DFT results

crystal & method & bulk modulus B [GPa] \\
\hline
Cu3Au-type Ag$_{3}$In & LDA & 120 \\